{"compound": "Ge2 O3 Sn1", "space_group": "P4/mmm", "method": "DFT (PBEsol)", "cell volume per atom [Å^3/atom]": 13.2}